Task: estimate the r2SCAN+rVV10 result for a bilayer of H-MoSTe (S-Mo-Te from the bottom) on H-MoSTe (Te-Mo-S from the bottom) in AbA BcB stacking (sites lettered from the bottom, anions in capitals) (remark: not checked against measurements).
Answer: vertical separation between the closest atomic planes of neighboring layers 2.994 Å, potential step (top vacuum minus bottom vacuum) -80.4 mV, wavenumber of the rigid-layer shear mode 17.7 cm⁻¹, LB mode frequency (rigid-layer approximation) 31.0 cm⁻¹, VB1–VB2 splitting at K 80 meV and ΔV (electrostatic potential averaged over atomic sites, top layer − bottom layer) -79.0 mV

Q: What does optB86b-vdW give for a vdW bilayer of In2S3 with α-In2Se3-type layers stacked AbBcA BaCcB and their four-coordinate sides pointing away from each other (under a vertical pressure of 4 GPa, sites lettered from the bottom, anions in capitals) (remark: not checked against measurements; a layer's own planes slip at some shifts, so it may keep its form only by symmetry)?
A: The vertical separation between the closest atomic planes of neighboring layers is 2.467 Å, the potential step (top vacuum minus bottom vacuum) is 25.0 mV, the wavenumber of the rigid-layer shear mode is 26.3 cm⁻¹, the LB mode frequency (rigid-layer approximation) is 44.6 cm⁻¹ and the ΔV (electrostatic potential averaged over atomic sites, top layer − bottom layer) is 23.9 mV.

Task: estimate the r2SCAN+rVV10 result for a bilayer of H-MoSeTe (Te-Mo-Se from the bottom) on H-MoSeTe (Se-Mo-Te from the bottom) in AbA BcB stacking (sites lettered from the bottom, anions in capitals) (remark: not checked against measurements).
Answer: vertical separation between the closest atomic planes of neighboring layers 3.679 Å, potential step (top vacuum minus bottom vacuum) -29.7 mV, wavenumber of the rigid-layer shear mode 14.0 cm⁻¹, LB mode frequency (rigid-layer approximation) 24.4 cm⁻¹, VB1–VB2 splitting at K 39 meV and ΔV (electrostatic potential averaged over atomic sites, top layer − bottom layer) -26.7 mV

Q: What does r2SCAN+rVV10 give for a bilayer of MoSiGeN4 (N-Ge-N-Mo-N-Si-N from the bottom) on WSi2N4 in AbBcBbA BaAcAaB stacking (sites lettered from the bottom, anions in capitals, strained to a common lattice) (remark: not checked against measurements)?
A: The vertical separation between the closest atomic planes of neighboring layers is 2.841 Å, the potential step (top vacuum minus bottom vacuum) is 636.4 mV, the wavenumber of the rigid-layer shear mode is 21.9 cm⁻¹, the LB mode frequency (rigid-layer approximation) is 31.9 cm⁻¹ and the bottom-to-top interlayer electron transfer Δn is -1.37 ×10¹² cm⁻².

Task: estimate the DFT-LDA result for a bilayer of α-In2Se3-type Al2Se3 (fourfold side down) in AbBcA BcCaB stacking (sites lettered from the bottom, anions in capitals) (remark: not checked against measurements; rough, as the gap is nearly or fully closed).
Answer: vertical separation between the closest atomic planes of neighboring layers 3.132 Å, potential step (top vacuum minus bottom vacuum) -3255.7 mV, wavenumber of the rigid-layer shear mode 14.4 cm⁻¹ and LB mode frequency (rigid-layer approximation) 25.2 cm⁻¹

Task: estimate the r2SCAN+rVV10 result for ZrSSe stacked AbC AcB on a HfSe2 layer, its Se side down and S side up (Se-Zr-S) (sites lettered from the bottom, anions in capitals, strained to a common lattice) (remark: not checked against measurements).
Answer: vertical separation between the closest atomic planes of neighboring layers 3.186 Å, potential step (top vacuum minus bottom vacuum) 110.0 mV, wavenumber of the rigid-layer shear mode 13.4 cm⁻¹, LB mode frequency (rigid-layer approximation) 30.3 cm⁻¹ and bottom-to-top interlayer electron transfer Δn -0.68 ×10¹² cm⁻²

Q: What does DFT-LDA give for a bilayer of PtSSe (S-Pt-Se from the bottom) on PtSSe (Se-Pt-S from the bottom) in AcB CbA stacking (sites lettered from the bottom, anions in capitals) (remark: not checked against measurements)?
A: The vertical separation between the closest atomic planes of neighboring layers is 2.852 Å, the wavenumber of the rigid-layer shear mode is 10.9 cm⁻¹ and the LB mode frequency (rigid-layer approximation) is 30.3 cm⁻¹.

Q: What does optB86b-vdW give for a bilayer of GaSe-type GaInSe2 (Se-Ga-In-Se from the bottom) on GaSe-type GaInSe2 (Se-In-Ga-Se from the bottom) in AbbA BccB stacking (sites lettered from the bottom, anions in capitals) (remark: not checked against measurements; sensitive to the choice of valence shells)?
A: The vertical separation between the closest atomic planes of neighboring layers is 3.128 Å.